compound & space group & system & theory & result \\
\hline
Sc2Te3 (scandium sesquitelluride) & Immm & - & LDA & softest optical mode frequency at q = 0 (negative if unstable) 56.64 cm⁻¹ \\
Au2AgGa & I4/mmm & - & WC & softest optical mode frequency at q = 0 (negative if unstable) 64.54 cm⁻¹ \\
I4RbSTa & C2 & - & r2SCAN+D3(BJ) & softest optical mode frequency at q = 0 (negative if unstable) 43.29 cm⁻¹ \\
AgF5ORb2Zr & I4mm & - & r2SCAN & softest optical mode frequency at q = 0 (negative if unstable) -59.28 cm⁻¹; average electronic part of the relative permittivity 2.504; orientationally averaged refractive index in the long-wavelength limit 1.582; birefringence (ne − no) 0.103 \\
IrNiPt2Ta2Zn2 & C222 & biaxially strained by -1.6% in the (001) plane & CHGNet 0.3.0 (machine-learned potential) & softest optical mode frequency at q = 0 (negative if unstable) 17.13 cm⁻¹ \\
ScAlO3 (scandium orthoaluminate) & P21/m & - & r2SCAN & softest optical mode frequency at q = 0 (negative if unstable) 124.2 cm⁻¹; average electronic part of the relative permittivity 3.320; orientationally averaged refractive index in the long-wavelength limit 1.822 \\
KNa2BiBr6 & R3 & +0.8% biaxial strain in the (0001) plane & MACE-MPA-0 (machine-learned potential) & softest optical mode frequency at q = 0 (negative if unstable) 40.62 cm⁻¹ \\
AlMg2Pd2 & Immm & [001] axis strained uniaxially by +1% & PET-OMAD-S (machine-learned potential) & softest optical mode frequency at q = 0 (negative if unstable) 68.15 cm⁻¹ \\
MgPTl & P4/nmm & - & LDA & softest optical mode frequency at q = 0 (negative if unstable) 52.97 cm⁻¹ \\
CaCl4Na2 & C2/m & - & MACE-MPA-0 (machine-learned potential) & softest optical mode frequency at q = 0 (negative if unstable) 54.79 cm⁻¹ \\
CsCuSe & Cmcm & [100] axis strained uniaxially by +2.4% & HSE06 & softest optical mode frequency at q = 0 (negative if unstable) 21.92 cm⁻¹ \\
chalcopyrite cadmium germanium diarsenide & - & - & r2SCAN & softest optical mode frequency at q = 0 (negative if unstable) 46.64 cm⁻¹ \\